First-principles data

Crystal	Case	Theory	Maximum F-Ta-O angle [deg]
gaseous TaF4(OiPr)⁻	doublet, anion of: tetrafluoro(isopropoxo)tantalum	ωB97X-D3(BJ)	116